DFT results

At the r2SCAN+rVV10 level, an orthorhombic (Pca2_1) Hf0.5Zr0.5O2(111) ferroelectric capacitor with Ru(0001) electrodes at zero bias (6 cation planes thick, ordered alloy, hcp Ru strained to fit the film, abrupt single-domain model, polarization counted from cubic fluorite, with In in place of all the outermost cations and 1/2 O removed for each outermost cation at its top interface, polarized away from the top interface, at the interface that the polarization points away from) (remark: not checked against measurements; the film reconstructed here) shows a N_contacts/A for O(film)–Ru(electrode) of 15.5 per nm², a min. contact length (film O to electrode Ru) of 1.99 Å, a mean interfacial bond length between film O and electrode Ru of 2.12 Å, a N_contacts/A for In(film)–Ru(electrode) of 17.7 per nm², a min. contact length (film In to electrode Ru) of 2.73 Å and a mean interfacial bond length between film In and electrode Ru of 3.12 Å.